Computed values

formula; system; method; remark; result
amorphous phase of In-Ga-Zn-O with 1:2:1 cation stoichiometry; O atom (bonded to 3 In and 1 Ga at 1.86 to 2.32 Å), defect-free, quenched sample 5; HSE06 on r2SCAN geometries; "such values missed their lab check; a learned potential made the glass; the sign means little, as η is near 1"; ¹⁷O quadrupole coupling C_Q (eQV_zz/h) -2.51 MHz
amorphous phase of In-Ga-Zn-O with 2:1:3 cation stoichiometry; "O atom (bonded to 1 In, 1 Ga and 1 Zn; to 2 In, 1 Ga and 1 Zn without the defect; 2.39 Å from the defect) at an O vacancy holding two H (charge 0; as two H on metals; the missing O was bonded to 4 In; nearest metals In at 2.2 Å, In at 2.3 Å, In at 2.4 Å, In at 2.8 Å and Zn at 3.0 Å)"; r²SCAN; "such values missed their lab check; a learned potential made the glass"; "¹⁷O quadrupole coupling C_Q (eQV_zz/h) 5.13 MHz; quadrupolar asymmetry parameter ηQ 0.31"
amorphous phase of In-Ga-Zn-O with 1:4:1 cation stoichiometry; "O atom (bonded to 3 Ga; 3.35 Å from the defect) at an O vacancy holding one H (charge +1; as H on metal; the missing O was bonded to 1 In and 2 Ga; nearest metals Ga at 2.1 Å, In at 2.5 Å, Ga at 2.6 Å, Ga at 3.2 Å and Ga at 3.4 Å)"; r²SCAN; "such values missed their lab check; a learned potential made the glass"; "¹⁷O quadrupole coupling C_Q (eQV_zz/h) 4.40 MHz; quadrupolar asymmetry parameter ηQ 0.80"
amorphous Ga2O3; "O atom (bonded to 3 Ga; 2.32 Å from the defect) at an O vacancy holding one H (charge -1; as H on metal; the missing O was bonded to 3 Ga; nearest metals Ga at 1.7 Å, Ga at 1.7 Å, Ga at 2.0 Å, Ga at 3.3 Å and Ga at 3.3 Å)"; HSE06 on r2SCAN geometries; "such values missed their lab check; a learned potential made the glass; metals trap two of the electrons"; ¹⁷O quadrupole coupling C_Q (eQV_zz/h) 6.63 MHz
a-In-Zn-O (cation ratio In:Zn = 1:2); "O atom (bonded to 1 In and 3 Zn; 3.68 Å from the defect) at an O vacancy holding two H (charge 0; as two H on metals; the missing O was bonded to 1 In and 3 Zn; nearest metals Zn at 1.9 Å, Zn at 2.0 Å, In at 2.1 Å, Zn at 2.7 Å and Zn at 2.9 Å)"; LAK on r2SCAN geometries; "such values missed their lab check; a learned potential made the glass; the sign means little, as η is near 1"; ¹⁷O quadrupole coupling C_Q (eQV_zz/h) -2.62 MHz
a-Ga-Zn-O (cation ratio Ga:Zn = 2:1); O atom (bonded to 2 Ga and 1 Zn at 1.84 to 1.96 Å), defect-free, quenched sample 7; HSE06 on r2SCAN geometries; "such values missed their lab check; a learned potential made the glass; the sign means little, as η is near 1"; ¹⁷O quadrupole coupling C_Q (eQV_zz/h) 3.16 MHz
amorphous In-Ga oxide (In:Ga = 2:1); "O atom (bonded to 2 In and 1 Ga; 2.80 Å from the defect) at an O vacancy (charge 0; the missing O was bonded to 2 In and 2 Ga; nearest metals Ga at 1.6 Å, In at 2.1 Å, Ga at 2.2 Å, In at 2.4 Å and Ga at 3.4 Å)"; LAK on r2SCAN geometries; "such values missed their lab check; a learned potential made the glass; the structure isn't a minimum in HSE06"; ¹⁷O quadrupole coupling C_Q (eQV_zz/h) 4.98 MHz
amorphous In-Zn oxide (In:Zn = 2:1); "O atom (bonded to 3 In and 1 Zn; 3.14 Å from the defect) at two interstitial H from a split H2 (charge 0; as one H on metal and a hydroxyl; the metals nearest to either H are Zn at 1.6 Å, Zn at 2.4 Å, In at 2.5 Å, Zn at 2.6 Å and In at 2.7 Å)"; HSE06 on r2SCAN geometries; "such values missed their lab check; a learned potential made the glass"; ¹⁷O quadrupole coupling C_Q (eQV_zz/h) 0.75 MHz
amorphous phase of In-Ga-Zn-O with 3:2:1 cation stoichiometry; "O atom (bonded to 2 Ga and 1 Zn; to 1 In, 2 Ga and 1 Zn without the defect; 3.04 Å from the defect) at interstitial H (charge -1; as a hydroxyl; nearest metals Ga at 2.4 Å, In at 2.8 Å, In at 3.0 Å, In at 3.2 Å and Ga at 3.2 Å)"; r²SCAN; "such values missed their lab check; a learned potential made the glass; it may ionize in a larger cell; metals trap two of the electrons, and in HSE06 such forms are almost never as stable as charge +1; includes a lasting rearrangement of the glass"; "¹⁷O quadrupole coupling C_Q (eQV_zz/h) -3.75 MHz; quadrupolar asymmetry parameter ηQ 0.88"
amorphous In-Ga-Zn oxide (In:Ga:Zn = 1:3:6); "O atom (bonded to 1 In, 1 Ga and 2 Zn; 2.34 Å from the defect) at an O vacancy holding one H (charge +1; as H on metal; the missing O was bonded to 1 Ga and 3 Zn; nearest metals Zn at 1.6 Å, Ga at 2.3 Å, Zn at 2.5 Å, Ga at 3.0 Å and Zn at 3.2 Å)"; HSE06 on r2SCAN geometries; "such values missed their lab check; a learned potential made the glass; the sign means little, as η is near 1"; ¹⁷O quadrupole coupling C_Q (eQV_zz/h) -2.45 MHz
amorphous phase of In-Ga-Zn-O with 10:1:1 cation stoichiometry; "O atom (bonded to 2 In and 1 Ga; 2.66 Å from the defect) at an O vacancy (charge +2; the missing O was bonded to 2 In and 1 Ga; nearest metals Ga at 2.1 Å, In at 2.4 Å, In at 2.4 Å, Zn at 2.9 Å and In at 3.5 Å)"; r²SCAN; "such values missed their lab check; a learned potential made the glass"; "¹⁷O quadrupole coupling C_Q (eQV_zz/h) 4.69 MHz; quadrupolar asymmetry parameter ηQ 0.75"
a-Ga-Zn-O (cation ratio Ga:Zn = 1:1); O atom (bonded to 2 Ga and 1 Zn at 1.83 to 2.03 Å), defect-free, quenched sample 5; r²SCAN; "such values missed their lab check; a learned potential made the glass"; "¹⁷O quadrupole coupling C_Q (eQV_zz/h) -2.99 MHz; quadrupolar asymmetry parameter ηQ 0.31"
amorphous In-Ga oxide (In:Ga = 1:1); "O atom (bonded to 3 Ga; 2.68 Å from the defect) at an O vacancy holding one H (charge +1; as H on metal; the missing O was bonded to 1 In and 2 Ga; nearest metals Ga at 1.9 Å, Ga at 1.9 Å, In at 2.4 Å, In at 3.4 Å and Ga at 3.5 Å)"; r²SCAN; "such values missed their lab check; a learned potential made the glass"; "¹⁷O quadrupole coupling C_Q (eQV_zz/h) 5.89 MHz; quadrupolar asymmetry parameter ηQ 0.04"
amorphous phase of In-Ga-Zn-O with 2:3:1 cation stoichiometry; O atom (bonded to 3 Ga at 1.87 to 1.91 Å), defect-free, quenched sample 5; r²SCAN; "such values missed their lab check; a learned potential made the glass"; "¹⁷O quadrupole coupling C_Q (eQV_zz/h) 5.80 MHz; quadrupolar asymmetry parameter ηQ 0.10"
a-In-Ga-O (cation ratio In:Ga = 1:5); "O atom (neighbours Ga at 1.90 Å (which has 4 O), Ga at 1.93 Å (4 O), Ga at 1.97 Å (4 O); 1.5 Å from the defect) at an O vacancy (charge +2; the missing O was bonded to 3 Ga; nearest metals Ga at 1.4 Å, Ga at 2.2 Å, Ga at 2.4 Å, Ga at 3.4 Å and Ga at 3.5 Å)"; HSE06 on r2SCAN geometries; "such values missed their lab check; a learned potential made the glass; the structure isn't a minimum in HSE06; includes a lasting rearrangement of the glass"; "¹⁷O quadrupole coupling C_Q (eQV_zz/h) 4.98 MHz; quadrupolar asymmetry parameter ηQ 0.35"
a-Ga-Zn-O (cation ratio Ga:Zn = 1:5); "O atom (bonded to 4 Zn; 2.94 Å from the defect) at an O vacancy holding one H (charge +1; as H on metal; the missing O was bonded to 1 Ga and 2 Zn; nearest metals Zn at 1.7 Å, Zn at 1.8 Å, Ga at 2.9 Å, Zn at 3.0 Å and Zn at 3.5 Å)"; HSE06 on r2SCAN geometries; "such values missed their lab check; a learned potential made the glass"; ¹⁷O quadrupole coupling C_Q (eQV_zz/h) -1.70 MHz
a-In-Ga-O (cation ratio In:Ga = 3:1); "O atom (bonded to 2 In and 1 Ga; 2.97 Å from the defect) at interstitial H (charge -1; as H on metal; nearest metals In at 1.7 Å, In at 2.1 Å, In at 2.9 Å, Ga at 3.0 Å and In at 3.6 Å)"; HSE06 on r2SCAN geometries; "such values missed their lab check; a learned potential made the glass; usually not the lowest form at this charge; includes a lasting rearrangement of the glass"; ¹⁷O quadrupole coupling C_Q (eQV_zz/h) 5.43 MHz
amorphous In-Ga oxide (In:Ga = 1:2); "O atom (bonded to 1 In and 2 Ga; to 1 In and 3 Ga without the defect; 3.05 Å from the defect) at an O vacancy (charge +2; the missing O was bonded to 2 In and 1 Ga; nearest metals In at 2.2 Å, In at 2.3 Å, Ga at 2.8 Å, Ga at 3.3 Å and Ga at 3.5 Å)"; LAK on r2SCAN geometries; "such values missed their lab check; a learned potential made the glass; includes a lasting rearrangement of the glass"; ¹⁷O quadrupole coupling C_Q (eQV_zz/h) 4.24 MHz
amorphous phase of In-Ga-Zn-O with 4:1:1 cation stoichiometry; O atom (bonded to 1 In and 3 Ga at 1.85 to 2.54 Å), defect-free, quenched sample 7; r²SCAN; "such values missed their lab check; a learned potential made the glass; the sign means little, as η is near 1"; "¹⁷O quadrupole coupling C_Q (eQV_zz/h) -3.24 MHz; quadrupolar asymmetry parameter ηQ 0.99"
InGaZnO4 in a low-density amorphous state at 4.75 g/cm³; "O atom (bonded to 1 In and 3 Zn; 3.15 Å from the defect) at two interstitial H from a split H2 (charge 0; as one H on metal and a hydroxyl; the metals nearest to either H are Zn at 1.9 Å, In at 1.9 Å, Ga at 2.4 Å, In at 2.5 Å and Zn at 3.2 Å)"; r²SCAN; "such values missed their lab check; a learned potential made the glass"; "¹⁷O quadrupole coupling C_Q (eQV_zz/h) 1.69 MHz; quadrupolar asymmetry parameter ηQ 0.79"
a-In-Zn-O (cation ratio In:Zn = 1:1); O atom (bonded to 3 In and 1 Zn at 1.97 to 2.22 Å), defect-free, quenched sample 7; HSE06 on r2SCAN geometries; "such values missed their lab check; a learned potential made the glass"; ¹⁷O quadrupole coupling C_Q (eQV_zz/h) -2.59 MHz
a-Ga-Zn-O (cation ratio Ga:Zn = 1:2); "O atom (bonded to 2 Ga and 1 Zn; 3.54 Å from the defect) at interstitial H (charge -1; as H on metal; nearest metals Zn at 1.7 Å, Zn at 1.7 Å, Zn at 2.6 Å, Ga at 2.7 Å and Zn at 2.7 Å)"; HSE06 on r2SCAN geometries; "such values missed their lab check; a learned potential made the glass; usually not the lowest form at this charge"; ¹⁷O quadrupole coupling C_Q (eQV_zz/h) 4.94 MHz
a-In-Zn-O (cation ratio In:Zn = 1:5); O atom (bonded to 1 In and 3 Zn at 2.00 to 2.24 Å), defect-free, quenched sample 5; r²SCAN; "such values missed their lab check; a learned potential made the glass"; "¹⁷O quadrupole coupling C_Q (eQV_zz/h) -3.91 MHz; quadrupolar asymmetry parameter ηQ 0.71"
amorphous In-Ga-Zn oxide (In:Ga:Zn = 3:1:1); "O atom (bonded to 2 In and 1 Ga; 3.39 Å from the defect) at an O vacancy holding two H (charge 0; as two H on metals; the missing O was bonded to 4 In; nearest metals In at 2.1 Å, In at 2.2 Å, In at 2.4 Å, In at 2.6 Å and In at 3.8 Å)"; r²SCAN; "such values missed their lab check; a learned potential made the glass; the structure isn't a minimum in HSE06"; "¹⁷O quadrupole coupling C_Q (eQV_zz/h) 5.27 MHz; quadrupolar asymmetry parameter ηQ 0.63"
a-Ga-Zn-O (cation ratio Ga:Zn = 5:1); O atom (bonded to 2 Ga and 1 Zn at 1.80 to 2.03 Å), defect-free, quenched sample 7; HSE06 on r2SCAN geometries; "such values missed their lab check; a learned potential made the glass"; ¹⁷O quadrupole coupling C_Q (eQV_zz/h) 4.09 MHz